Computed values

| Compound | Symmetry | System | Theory | Remark | Result |
|---|---|---|---|---|---|
| initially bare Rh(111), after adsorbing 5.4 S per nm² | - | 0.75 nm² cell | r2SCAN+rVV10 | r2SCAN+rVV10's magnetism here may be an artefact | number of back bonds broken in the simulation cell 0 |
| Ag | Fm-3m | Bi on Ag's site at the coherent twin boundary on (111) | r2SCAN (VASP) | - | relaxation volume Ω_rel in the bulk-like region distant from the fault 7.6 Å³ |
| otherwise adsorbate-free GaSb(110) surface | - | reaction AsH2* + H* → AsH* + H2(g) (elimination from an adsorbed fragment; the group's H leaves with the other site's H) at two bonded surface atoms (Ga-AsH2 and Sb-H), 1.58 nm² surface cell | RPBE//r2SCAN+rVV10 | not checked against measurements | activation energy 1.24 eV |
| 4H-SiC | P63mc | Be on Si's site next to Mg on Si's site, in its lowest form at each charge | HSE | the spin is unsure; not checked against measurements | charge-state -2 relaxation volume, Fermi level pinned to the valence band edge 5.7 Å³; charge-state -2 relaxation volume, Fermi level pinned to the conduction band edge 5.0 Å³; slope of defect formation energy vs. (001) biaxial tensile strain, charge state -2, Fermi level at VBM -14 meV/%; dE_f/dε for uniaxial stress ∥ [100] (ε > 0 in tension, q = -2, EF = E_VBM, min. over orientations) -76 meV/%; strain coefficient of the formation energy (tension positive) for uniaxial loading along [100] with free lateral relaxation, most positive over orientations, charge -2, Fermi level at EV 121 meV/% |
| hydroxylated MgO(111), with 13.1 bridging OH per nm² | - | reaction O-H* + Ti(NMe2)4 → O-Ti(NMe2)3* + HNMe2 (first ligand exchange), 0.91 nm² supercell | r2SCAN+rVV10 | crowded by its periodic images | outward dipole moment of the cell at the transition state relative to the unreacted surface -0.60 e Å |
| biaxially strained (−3.0%) clean Si(001)-(2×1) | - | reaction Bi (adatom) + Si (top layer) → Bi (top layer) + Si (adatom) (an adatom's exchange into the top layer), 2.22 nm² surface cell | transition-state theory on rev-vdW-DF2//r2SCAN+rVV10 | not checked against measurements | common logarithm of the reaction rate constant over the barrier (s⁻¹) at T = 400 °C 5.2; common logarithm of the reaction rate constant over the barrier (s⁻¹) at T = 600 °C 7.0; common logarithm of the reaction rate constant over the barrier (s⁻¹) at T = 800 °C 8.2; common logarithm of the reaction rate constant over the barrier (s⁻¹) at T = 1000 °C 9.0 |
| ZnF2 adsorbed on the Pt (111) facet | - | - | r2SCAN+rVV10//rev-vdW-DF2 | the same calculation in rev-vdW-DF2 missed its lab check | adsorption energy (negative values indicate binding) -1.49 eV; formation energy (reference species: Zn(s), HF(g), H2(g)) -0.91 eV |
| V_O near the interfaces of a ZrO2/SiO2 bilayer on Si(001) | - | 1.0 Å into amorphous ZrO2 from interface 3 (the second SiO2/ZrO2 interface), site bonded to 1 Si + 2 Zr | HSE | one site in one model; shallow levels aren't counted | most stable charge state over the full Si bandgap 0.00 e |
| the reaction HCOOH* → CHOH* + O* on Ir(111) precovered with 2.9 PF3 per nm² | - | 1.03 nm² cell | RPBE//rev-vdW-DF2 | - | barrier height from the adsorbed reactant to the transition state 1.26 eV; activation barrier for the back reaction starting from separately adsorbed products 0.84 eV; ΔΔE_TS (covered − clean, each vs. gas phase) 0.18 eV |
| ordered GeSe0.75S0.25 | P-1 | Mn interstitial (Mn_i), ordered alloy | r2SCAN+rVV10 with HSE06 band edges | a lower state may be missing; a further charge may be stable | max. stable charge state q 2 e; lowest thermodynamically stable charge state 0.00 e |
| amorphous Ga-Zn-O with Ga:Zn = 1:1 | - | Ga atom (with a share of the trapped electrons; neighbours O at 1.82, 1.87 and 1.99 Å; nearest metal Zn at 2.62 Å; 1.5 Å from the defect) at an O vacancy with one H 2.2 Å away (charge -1; as H on metal; the missing O was bonded to 1 Ga and 3 Zn; the metals nearest to the vacant site are Ga at 1.5 Å, Zn at 1.7 Å, Zn at 1.8 Å, Zn at 2.0 Å and Ga at 3.3 Å) | HSE06 on r2SCAN geometries | such values missed their lab check; a learned potential made the glass; metals trap two of the electrons | ⁷¹Ga quadrupolar coupling constant C_Q 27.1 MHz; asymmetry ηQ of the quadrupole coupling tensor 0.32 |
| amorphous In-Ga-O with In:Ga = 3:1 | - | O atom (bonded to 4 In; 2.86 Å from the defect) at interstitial H (charge -1; as H on metal; nearest metals In at 1.8 Å, In at 2.1 Å, In at 2.8 Å, In at 2.9 Å and In at 3.5 Å) | r²SCAN | such values missed their lab check; a learned potential made the glass; usually not the lowest form at this charge | nuclear quadrupole coupling constant C_Q of ¹⁷O 1.82 MHz; asymmetry ηQ of the quadrupole coupling tensor 0.18 |